Simulation summary

rhombohedral TlLi2BiCl6 in R-3 by HSE => electron band mass 0.79 m₀